First-principles data

* clean CoSi$_2$(111) with the surface stacking sequence Si/Co/Si, Al atom (in CH3AlCl; bonded to C and Cl, and to Co and 2 Si of the surface) of reacted AlMe2Cl (split into CH3AlCl (on Co and Si) and CH3 (on Si)), surface coverage 0.91 nm⁻²: PBEsol ΔSCF on r²SCAN+rVV10 geometries (remark: its lab check passed, but had no case like this; its calibration, in a metal, may not carry over; other products may be lower) Al 2p3/2 BE (vs. E$_F$, one-point calibration to experiment) 73.17 eV
* gas-phase dissociation RuMe(CO)2 → RuMe(CO) + CO: CCSD(T)//ωB97X-D3(BJ) (remark: not checked against measurements) BDE(0 K) 1.61 eV
* solid Ga(C4H10NO)(Me)2 (C4H10NO has SMILES CNCCC[O-]), molecular crystal structure, sp. gr. P21, primitive cell containing 2 f.u.: rev-vdW-DF2 (remark: this method missed its lab check on differences between like compounds) ΔZPVE (solid → vapor) -4.5 kJ mol⁻¹
* methylated amorphous SiO2 (a model of SiOCH), with 2.8 Si-CH3 and 1.4 OH per nm², reaction O-H* + RuO4 → O-RuO3(OH)*, 1.45 nm² cell: HSE06-D3(BJ)//r²SCAN+rVV10 (remark: not checked against measurements; its electronic state is in doubt; one patch of a glass that a learned potential made; the slab may have a lower form) energy change of reaction from isolated reactants to adsorbed products 0.66 eV
* a 3-layer stack of GaS in AbbA BccB CaaC stacking, sites lettered from the bottom, anions in capitals: optB86b-vdW (remark: not checked against measurements) lattice constant (fixed at the monolayer value) 3.592 Å, layer-layer binding energy per vdW interface 19.22 meV/Å^2, change in electrostatic potential from the bottom vacuum to the top vacuum -31.2 mV, OOP 2D polarization (positive when pointing up) -0.276 pC/m
* oxygen vacancy (V_O) in amorphous indium zinc oxide with In:Zn = 2:1, sample #7, 168 atoms: HISS (remark: a learned potential made the glass; not checked against measurements) trap depth below E$_C$ of the (+2/0) level, with the energetically preferred site taken for each charge -0.21 eV
* the gas-phase dissociative ionization e⁻ + BHBr2 → BHBr + Br⁺ + 2 e⁻: PBE0-D3(BJ)//ωB97X-D3(BJ) (remark: not checked against measurements) thermodynamic threshold (T = 0 K) 16.13 eV
* SiI4 adsorbed on Si-terminated tetragonal WSi2(112): optB88-vdW//rev-vdW-DF2 (remark: the same calculation in rev-vdW-DF2 missed its lab check; a pose with a barely broken bond is lower; some starts fell apart, so it may be short-lived) chemisorption or physisorption energy (negative if bound) -0.93 eV, formation energy relative to HI(g), SiH$_4$(g) and H$_2$(g) -3.67 eV
* dissociative ionization of gas-phase InF$_3$ by electron impact to give InF$_2$⁺ + F + 2e⁻: PBE0-D3(BJ)//ωB97X-D3(BJ) (remark: not checked against measurements) thermodynamic threshold (T = 0 K) 13.22 eV
* clean Ir(111), N atom (bonded to 2 C and Hf, and to Ir of the surface; one of 2 alike) of intact adsorbed Hf(NMe2)4, surface coverage 0.98 nm⁻²: PBEsol ΔSCF on r²SCAN+rVV10 geometries (remark: its lab check passed, but had no case like this) N 1s BE (vs. E$_F$, one-point calibration to experiment) 398.19 eV
* gaseous NiHCl: PBE0-D3(BJ)//ωB97X-D3(BJ) (remark: the singlet is spin-contaminated, so the true gap may be twice this) ΔE$_{ST}$ (singlet minus triplet) 46.0 kJ mol⁻¹
* bixbyite In2O3 (Ia-3), N on O's site next to Zr on In's site, charge 0, on the In site with 6 O at 2.13 to 2.23 Å, atom: In with 1 N at 2.13 Å and 5 O at 2.16 to 2.26 Å, 2.1 Å from the defect: PBEsol ΔSCF on r²SCAN geometries (remark: such values missed their lab check, which had only other elements) In 3d BE shift referenced to the same crystallographic site in the pristine host -0.25 eV, In 3d binding energy minus its site-averaged value in the defect-free lattice -0.24 eV
* clean Mo(110), O atom (bonded to Ru, and to 3 Mo of the surface; one of 3 alike) of intact adsorbed RuO4, surface coverage 0.89 nm⁻²: r²SCAN on r²SCAN+rVV10 geometries (remark: partly dissociated, with a bond stretched by over 18%; at best metastable, as a reacted form is lower) ground-state q$_{Bader}$(O) -1.11 e, O Bader charge (core-hole state, incl. hole charge) -0.78 e, gain in QTAIM electron population of the adsorbate due to the core hole (exaggerates the charge transfer) 0.73, initial-state O 1s CLS range over like atoms (max − min) 0.07 eV
* elementary step MoO$_2$Cl$_2$* + * → MoOCl$_2$* + O* on Mo$_5$Si$_3$(110) with Si termination: r²SCAN+rVV10//rev-vdW-DF2 (remark: this method puts whole depositions too far uphill) energy of reaction with all species adsorbed separately -1.06 eV
* diamond cubic Si (Fd-3m), B on Si's site next to N on Si's site, charge 0, C3v symmetry: DFT (r2SCAN) ⟨d(N–Si)⟩ (defect N, 3 neighbors, 64-site cell, 1 k-point) 1.853 Å, ⟨d(B–Si)⟩ (defect B, 3 neighbors, 64-site cell, 1 k-point) 2.037 Å, net integrated spin magnetization 0 μB
* O vacancy near the interface of HfO$_2$ on SiO$_2$ on Si(110), 1.0 Å into the amorphous SiO2 from interface 2, the first interface of SiO2 with HfO2, at a site bonded to 2 Hf + 1 Si, Fermi level at the VBM of Si, against O2 molecules: hybrid DFT (HSE06) (remark: one site in one model; not checked against measurements) defect formation energy in charge state +1 5.67 eV, defect formation energy in charge state 0 5.30 eV
* clean W(110), reaction C2H3O2* + H2 → AcOH + H* at a full inhibitor layer of acetic acid (bound by AcOH → C2H3O2* + ½ H2; 7.4 per nm²), 1.48 nm² surface unit cell: r²SCAN+rVV10 (remark: this method missed its lab check on layers' densities and losses) E$_a$ from the adsorbed state 1.66 eV, transition-state energy relative to the separated reactants 1.62 eV, highest barrier measured from an on-path minimum 1.72 eV, energy change of reaction from isolated reactants to adsorbed products 0.85 eV, ΔE, separated reactants → separated products 1.76 eV, byproduct desorption energy, E$_{des}$ 0.91 eV
* monoclinic ZrO$_2$ (P2$_1$/c), C interstitial (C$_{\mathrm{i}}$), charge +3, spin 1/2, about C1 symmetry, nucleus: Zr with 7 O at 2.03 to 2.25 Å and 1 C at 2.65 Å, 2.65 Å from the atom with the most spin: DD-PBE0 on HSE06 geometries (remark: this charge is never the stable one; the isotropic part is numerically unsure by about 3 MHz; the isotropic part lacks core polarization) ⁹¹Zr isotropic hyperfine coupling constant -9.94 MHz
* H$_2$O adsorbed on the bare (111) facet of Pt, coverage 0.94 × 10¹⁴ cm⁻², molecular state: rev-vdW-DF2 (remark: the same calculation in r2SCAN+rVV10 missed its lab check) E$_{slab}$+ads − E$_{slab}$ − E$_{ads}$,free -0.39 eV
* fluorite-type LuH$_2$, crystal structure from r2SCAN: LAK + Boltzmann transport with a constant mean free path (remark: the same calculation in r2SCAN missed its lab check) weak-field ordinary Hall coefficient at 295 K 0.138 ×10⁻¹⁰ m³/C
* Ga$_{12}$PtY$_4$ (Im-3m), crystal structure from r2SCAN: LAK areal ballistic conductance for transport normal to the (001) plane 0.267 ×10¹⁵ S/m², areal ballistic conductance for transport normal to the (110) plane 0.266 ×10¹⁵ S/m², areal ballistic conductance for transport normal to the (111) plane 0.272 ×10¹⁵ S/m²
* non-crystalline In-Ga oxide of metal composition In:Ga = 1:1, O atom (bonded to 2 Ga; 3.32 Å from the defect) at an O vacancy holding one H (charge -1; as H on metal; the missing O was bonded to 3 In; nearest metals In at 1.6 Å, In at 2.1 Å, Ga at 3.1 Å, In at 3.5 Å and In at 3.6 Å): DFT (r2SCAN) (remark: such values missed their lab check; a learned potential made the glass; it may ionize in a larger cell; metals trap two of the electrons, and in HSE06 such forms are almost never as stable as charge +1) ¹⁷O quadrupole coupling C_Q (eQV_zz/h) 5.27 MHz, EFG tensor asymmetry 0.79
* baddeleyite-type HfO$_2$, As substitutional on O (As$_{\mathrm{O}}$), O site with 4 Hf ligands, mean bond length 2.20 Å, net spin moment 0 μB when the charge is +3 and 1 μB when it is +2, metastable geometry at charge +2: HSE06 + one-dimensional multiphonon theory (remark: it has rearranged away from the named sites; one charge is never the lowest (negative U); from an extrapolated curve; near or past the s-wave limit, so it only shows fast capture; such values missed their lab check badly, and real capture can be far faster) electron capture cross section by direct multiphonon emission at 300 K for the defect in charge state +3 4.7e-14 cm², electron capture cross section by direct multiphonon emission at 150 K for the defect in charge state +3 7.5e-14 cm², electron capture cross section by direct multiphonon emission at 450 K for the defect in charge state +3 3.9e-14 cm², direct multiphonon electron capture coefficient at 300 K for the defect in charge state +3 4.4e-07 cm³/s, E$_a$ of the electron capture cross section around 300 K, defect initially in charge state +3 -0.01 eV
* gas-phase dissociative ionization e⁻ + As(tBu)Cl2 → As(tBu)Cl⁺ + Cl + 2 e⁻: B2GP-PLYP-D3(BJ)//ωB97X-D3(BJ) (remark: not checked against measurements) thermodynamic threshold (T = 0 K) 11.15 eV